Computed values

α-cristobalite SiO2(101) with 4.9 single silanols per nm², loss peak (mostly the O-H stretch of OH bonded to Si) in the infrared difference spectrum (after less before, reacting groups only, field normal to the surface, 20 cm-1 line width) of the step Mg-O-H* + HfCl4 → Mg-O-HfCl3* + HCl (earlier: MgCp2 binds at O-H and loses Cp as CpH, then H2O replaces the grafted group's Cp with OH, releasing CpH), 1.6 nm² cell by r2SCAN+rVV10 (remark: such values missed their lab check in r2SCAN+rVV10; other bonds also changed, which the equation doesn't show; the product may have lower forms) => ν̃_harm 3772 1/cm
m-HfO2, complex of Cu at an interstitial site and Ca substituting for Hf, charge -1, atom: Cu with 4 O at 1.88 to 2.37 Å, 3 Hf at 2.63 to 2.84 Å and 1 Ca at 2.68 Å, part of the defect by PBEsol ΔSCF on r2SCAN geometries (remark: such values missed their lab check, which had only other elements) => Cu 2p core-level binding energy shift relative to substitutional Cu on the Hf site in charge state -3 2.58 eV